Calculated properties

1. underdense amorphous InGaZnO4 of density 5.24 g/cm³, Zn atom (neighbours O at 1.89, 1.90 and 1.99 Å; nearest metal In at 3.30 Å; 2.07 Å from the defect) at an O vacancy (charge +2; the missing O was bonded to 1 Ga and 2 Zn; nearest metals Zn at 2.1 Å, Zn at 3.1 Å, Zn at 3.3 Å, Zn at 3.4 Å and In at 3.4 Å): r2SCAN ΔSCF (remark: not checked against measurements; a learned potential made the glass; includes a lasting rearrangement of the glass; without the cell's charged background, about 0.2 eV higher per unit of positive charge) Zn 2p XPS binding energy shift vs. the mean over Zn atoms in the defect-free film 1.28 eV